When Sr$_3$ZrTi$_2$O$_9$ (space group P4/mmm, No. 123) is calculated with SevenNet-0 (machine-learned potential) (remark: without LO-TO splitting), the ω$_{max}$(Γ) is 753 cm-1.

We ran PET-OMat-S (machine-learned potential) on KPd$_2$As$_2$ (space group P4/mmm, No. 123) (remark: without LO-TO splitting) and found that its ω$_{max}$(Γ) is 202 cm-1.